DFT results

Zr3Al3C5 (P63/mmc) by DFT (r2SCAN) -> cell volume per atom 12.2 A^3/atom